Calculated properties

## HfNb7Al2C6 (P3m1), B(C) (site 6 of 6), 4.17% B doping
DFT (PBEsol) results
DOS within ~0.4 eV of E_F: 0.234 states/eV per atom

## Mn2Ga2Sn (P-3m1)
DFT (r2SCAN) results
volume: 18 Å^3/atom